DFT results

ScPb2NbO6 in Pmm2, No. 25, uniaxial strain ε = +1.6% along [010] | TPSS (remark: doubtful) | hole mass (harmonic mean over directions): 0.540 m_e
LaNiGa2 in Cmmm, +2.25% biaxial strain in the (001) plane, other dimensions held | DFT (LDA) | density of states within about 0.2 eV of the Fermi level: 0.709 states/eV per atom | energy relative to the unstrained cell: 12.79 meV/atom | mean in-plane stress, positive in tension: 4.946 GPa